When AlCu5Zr2 (Pbam, orthorhombic) is calculated with r²SCAN, the E_form is -0.23 eV/atom. We ran r²SCAN on CaAu2SnGe (P4/nmm) and found that its wavelength of the reflectance dip is 600 nm and its reflectance at the local minimum of the reflection spectrum is 40 %. When In3PdRh2La3 (P-62m, hexagonal) is calculated with r²SCAN (remark: metallic, and in good metals electrons carry most of the heat), the B/G is 3.02, the longitudinal sound velocity is 3.87 km s⁻¹, the shear-wave speed c_s is 1.86 km s⁻¹, the average sound velocity is 2.09 km s⁻¹, the Debye temperature θ_D is 217 K and the κ_ph,min is 0.51 W/mK. We ran r2SCAN+rVV10 on C14H14O7Zn (P21, monoclinic) and found that its average Bader charge of Zn is 1.41 e, its average Bader charge of H is 0.23 e, its average Bader charge of C is 0.29 e and its average Bader charge of O is -1.25 e. When Ga2AuCa5 (I4/mcm, tetragonal) is calculated with r²SCAN, the atomic volume is 28.5 A^3/atom. We ran r²SCAN on Nb5Ta6Sb (Immm, orthorhombic) and found that its real relative permittivity (n² − k²) at 633 nm is -3.2 and its ε″(633 nm) is 18. When CaAsP (Pm, monoclinic) is calculated with r²SCAN, the E_form is -0.84 eV/atom. When FeB-type CuEu is calculated with r²SCAN, the resistivity–mean free path product along the worst axis is 28.0 ×10⁻¹⁶ Ω m² and the degree of transport spin polarisation is -27 %.